DFT results

Formula  Space group  Method  Splitting of the top two valence bands [eV]
Rb2ZnH4  Pnma  r²SCAN  0.00
PbNa2TeO6  Pnn2  r²SCAN  0.01
ThGeO4  I41/amd  r²SCAN  0.00
TlSbH2Cl8  P-1  r²SCAN+rVV10  0.02
ilmenite-type MgGeO3  R-3  r²SCAN  0.01
WAg2Se4  I-42m  r²SCAN+rVV10  0.17
magnesium diiodide (MgI2)  R-3m  r²SCAN+rVV10  0.00
C8H6N4O8  P21/c  r²SCAN+rVV10  0.00
AuRb3H6  I4/mmm  r²SCAN  0.33
HfCa2H8  Imm2  r²SCAN  0.01
Mg2RaS3  Immm  r²SCAN  0.44
ZnCd2PbF8  P2/m  r²SCAN  0.71
LiCa2YSe4  P2/m  r²SCAN  0.00
CdHCl  P21/c  r²SCAN  0.57
C12H16N2O2S  P-1  r²SCAN+rVV10  0.04
paraelectric caesium dihydrogen phosphate  -  r²SCAN  0.12
C13H18N4O2  P-1  r²SCAN+rVV10  0.00
C8H30N4O24Sc2  P-1  r²SCAN+rVV10  0.01
ZrK2I6  R-3  r²SCAN+rVV10  0.05
BiSr4PI2  P2/m  r²SCAN+rVV10  0.32
LiCd4Ge5O15H  P-1  r²SCAN  0.01
Fr6PoO6  R-3  r²SCAN+rVV10  0.00
Sr3Ge2O7  I4/mmm  r²SCAN  0.00
C13H16N2O4  P-1  r²SCAN+rVV10  0.00
Na2SbSO4F3  Cmce  r²SCAN  0.00
titanium(IV) oxide (TiO2)  Pnma  r²SCAN  0.00
tribarium diphosphide (Ba3P2)  Ia-3  r²SCAN+rVV10  0.00
KNa2GaO3  Pnma  r²SCAN  0.00
Ge3As2Te6  R-3m  r²SCAN+rVV10  0.28
platinum disulphide (PtS2)  R-3m  r²SCAN+rVV10  0.23
Sr3B2S6  C2/m  r²SCAN  0.14
Rb3YCl6  C2/c  r²SCAN+rVV10  0.00